DFT results

At the the study of a defect (r2SCAN+rVV10, against HSE06's band edges) level, Co on Cu's site in Cu2Ga2Te3S (C2) shows a mid-gap defect formation energy in the most favourable chemical-potential limit of 0.36 eV. According to the study of a defect (r2SCAN+rVV10, against HSE06's band edges), interstitial O in HfSe2 (P-3m1) has a mid-gap defect formation energy in the most favourable chemical-potential limit of 1.83 eV and a midgap interstitial formation energy E_form relative to the elemental phase of -1.70 eV. At the the study of a defect (r2SCAN, against HSE06's band edges) level, Hg on Al's site in InAl3P4 (P-43m) shows a mid-gap defect formation energy in the most favourable chemical-potential limit of 0.74 eV. According to the study of a defect (r2SCAN+rVV10, against HSE06's band edges), a substitutional Zn impurity at the In site in ordered In0.25Al0.75Sb (P-43m, No. 215) has a mid-gap defect formation energy in the most favourable chemical-potential limit of -0.15 eV. According to the study of a defect (r2SCAN, against HSE06's band edges), interstitial Co in zircon-type ScPO4 (I41/amd) has a mid-gap defect formation energy in the most favourable chemical-potential limit of 2.97 eV and a midgap interstitial formation energy E_form relative to the elemental phase of 2.97 eV. At the the study of a defect (r2SCAN, against HSE06's band edges) level, an interstitial Pd atom in Cu2HgSnSe2S2 (C2, No. 5) shows a mid-gap defect formation energy in the most favourable chemical-potential limit of 1.52 eV and a midgap interstitial formation energy E_form relative to the elemental phase of 0.86 eV. At the the study of a defect (r2SCAN+rVV10, against HSE06's band edges) level, a substitutional P impurity at the S site in calcium thiocyanate (Ca(SCN)2) (C2/c, No. 15) shows a mid-gap defect formation energy in the most favourable chemical-potential limit of 3.36 eV. At the the study of a defect (r2SCAN, against HSE06's band edges) level, a substitutional Ga impurity at the Ge site in Ba5Ge2N6 (C2/c, No. 15) shows a mid-gap defect formation energy in the most favourable chemical-potential limit of 0.74 eV and an E_form (lowest-energy defect site, midgap EF, growth conditions favouring the defect) of 0.74 eV. According to the study of a defect (r2SCAN, against HSE06's band edges), an interstitial H atom in ordered Cd0.75Zn0.25Te (I-42m, No. 121) has a mid-gap defect formation energy in the most favourable chemical-potential limit of 1.83 eV. At the the study of a defect (r2SCAN, against HSE06's band edges) level, an interstitial F atom in Mg2ZnO3 (P-3m1, No. 164) shows a mid-gap defect formation energy in the most favourable chemical-potential limit of 4.32 eV and a midgap interstitial formation energy E_form relative to the elemental phase of 0.99 eV. At the the study of a defect (r2SCAN, against HSE06's band edges) level, an interstitial Ag atom in Al4GeO8 (C2/m, No. 12) shows a mid-gap defect formation energy in the most favourable chemical-potential limit of 2.06 eV and a midgap interstitial formation energy E_form relative to the elemental phase of 2.06 eV. At the the study of a defect (r2SCAN, against HSE06's band edges) level, an interstitial Li atom in CaMgTi2O6 (R3, No. 146) shows a mid-gap defect formation energy in the most favourable chemical-potential limit of -0.74 eV and a midgap interstitial formation energy E_form relative to the elemental phase of -1.97 eV. At the the study of a defect (r2SCAN, against HSE06's band edges) level, an interstitial As atom in Ga2SnO4 (Ama2, No. 40) shows a mid-gap defect formation energy in the most favourable chemical-potential limit of 2.60 eV and a midgap interstitial formation energy E_form relative to the elemental phase of 2.45 eV. According to the study of a defect (r2SCAN, against HSE06's band edges), a substitutional Fe impurity at the Te site in TeSO4 (Cc, No. 9) has a mid-gap defect formation energy in the most favourable chemical-potential limit of 1.39 eV. According to the study of a defect (r2SCAN, against HSE06's band edges), an interstitial Cl atom in moganite-type aluminium orthophosphate (P2/c, No. 13) has a mid-gap defect formation energy in the most favourable chemical-potential limit of 2.72 eV and a midgap interstitial formation energy E_form relative to the elemental phase of 1.52 eV. According to the study of a defect (r2SCAN, against HSE06's band edges), interstitial Cl in Lu2Mo4O15 (P21/c) has a mid-gap defect formation energy in the most favourable chemical-potential limit of 2.01 eV and a midgap interstitial formation energy E_form relative to the elemental phase of 0.81 eV.